Crystal & Symmetry & System & Method & Remark & Calculated band-gap energy [eV] \\
\hline
Sn3SiGe3C3 & Cm & - & DFT-HSE06 & - & 0.00 \\
SrMg2As2O8 & R-3 & - & DFT-HSE06 & - & 5.53 \\
BaCrO6SrTa & F-43m & at a pressure of 2 GPa & mTASK & not the ground state & 2.45 \\
Ca2CdIBr5 & Cm & -1.2% uniaxial strain along [010] & HSE06+D3(BJ) & - & 3.73 \\